PBEsol run on WSeTe, two-dimensional (2D) nanosheet, in-plane ε_xx = ε_yy = -2% finished: hole mass (harmonic mean over directions) = 0.610 m_e, energy relative to the unstrained cell = 12.00 meV/atom, mean in-plane stress, positive in tension = -2.932 N/m